Computed values

1. initially clean GaAs(110) with 3.0 Cl atoms added per nm², recoil ejection of As from the surface, kick along the outward normal to the As atom, which has 2 As-Ga and 1 As-As bonds to the surface and lies 0.50 Å below the highest atom, 1.35 nm² cell at 0 K: DFT-r2SCAN mean d_As-Ga to the surface prior to the kick 2.58 angstrom, length of its As-As bond to the surface (before the kick) 2.51 Å, initial Bader charge of the As recoil atom -0.25 e, average QTAIM charge of the As atoms directly bonded to it before the impulse -0.53 e, average QTAIM charge of the Ga atoms directly bonded to it before the impulse 0.72 e
2. α-cristobalite SiO2(101) surface with 4.9 single silanol groups per nm², Cl atom (bonded to Al; accepting 2 H bonds from O) of intact adsorbed [AlMe2Cl]2, coverage 0.61 per nm²: HSE06 ΔSCF on r2SCAN+rVV10 geometries (remark: not checked against measurements; partly dissociated, with a bond stretched by over 18%) core-level Cl 2p3/2 binding-energy shift (relative to Cl bonded to 2 Al in gaseous [AlMe2Cl]2) -1.34 eV